DFT results

r2SCAN+rVV10 run on antipolar orthorhombic (Pbca) Hf0.5Zr0.5O2 with Sc on 6.25% of the cation sites and compensating vacancies on 1.56% of the O sites, clamped to the polar phase's (111) plane at 0% biaxial strain, in its own lowest orientation, one quasi-random Hf15Zr15Sc2O63 cell finished: effective coordination number of O = 3.4, average first-shell bond length of O = 2.138 Å
DLPNO-CCSD(T)/CBS//B3LYP-D4 plus ωB97M-V/SMD solvation run on the aqueous cleavage of the Si-N bond of Si(NH2)3-NH2 (a cluster model of silicon nitride) by OH⁻, 3 further explicit waters, etchant at 1 mol/L, associative path (remark: this method missed its lab check) finished: Gibbs energy change ΔG for forming the prereaction complex from the separated reactants at 25 °C = 32.9 kJ mol⁻¹, free energy of the Si–O bond-forming transition state TS1 relative to the isolated reactants at 25 °C = 74.5 kJ mol⁻¹, ΔG for forming the first intermediate, an adduct, from the separate reactants at 25 °C = 44.6 kJ mol⁻¹, relative free energy of the second transition structure (H transfer) at 25 °C, with the sum of the isolated reactants set to zero = 47.9 kJ mol⁻¹, Gibbs free energy of the second intermediate (adduct) relative to the separated reactants at 25 °C = 32.2 kJ mol⁻¹, Gibbs free energy change from the separated reactants to the product complex at 25 °C = -36.2 kJ mol⁻¹
r²SCAN run on Ru at the Cu(111)/N-terminated wurtzite AlN(000-1) coincidence interface, area per solute 0.72 nm², supercell with 13:9 surface cells, rotation angle 13.9°, in-plane strains in AlN of -2.2% and -2.2% (remark: not checked against measurements; an idealized interface, with no sites tried inside the AlN) finished: segregation energy at the preferred site with respect to the substitutional position in bulk Cu (negative = exothermic) = -0.26 eV
DLPNO-CCSD(T)/CBS//B3LYP-D4 plus ωB97M-V/SMD solvation run on F⁻-induced Si–Si bond scission in the silicon model cluster Si(OH)3–SiH3 in water, no further explicit waters, etchant at 1 mol/L, associative path (remark: this method missed its lab check; with so few waters the separated reactants lie too high, so the etchant seems too reactive) finished: Gibbs energy change ΔG for forming the prereaction complex from the separated reactants at 25 °C = -42.4 kJ mol⁻¹, free energy of the Si–F bond-forming transition state TS1 relative to the isolated reactants at 25 °C = -21.6 kJ mol⁻¹, ΔG for forming the first intermediate, an adduct, from the separate reactants at 25 °C = -51.6 kJ mol⁻¹, free energy of the second transition state (Si–Si bond breaking) with respect to the isolated reactants at 25 °C = -41.7 kJ mol⁻¹, Gibbs free energy of the second intermediate (bond cleaved, new group on the central atom) relative to the separated reactants at 25 °C = -55.9 kJ mol⁻¹, ΔG‡ for H transfer via TS3 measured from the separated reactants at 25 °C = -53.0 kJ mol⁻¹